Computed values

- HfN in Fm-3m, Si migration by the vacancy mechanism, on N's site, paired with a vacancy of N: RPBE on r2SCAN geometries (remark: the same calculation in r2SCAN missed its lab check) Q at fixed vacancy concentration 3.19 eV
- N on O's site in amorphous In-Ga-Zn oxide (In:Ga:Zn = 3:2:1), charge +1, as N bonded to an O, with O bonded to Ga at 1.87 Å, Zn at 2.03 Å, and N bonded to Ga at 1.98 Å, In at 2.19 Å, In at 2.26 Å: DFT-r2SCAN (remark: a learned potential made the glass) r(O–N) 1.544 Å, wavenumber of the highest harmonic normal mode of the defect in a frozen host 750 cm-1, Bader charge q_Bader of that O -0.94 e, Bader charge q_Bader of that N -0.86 e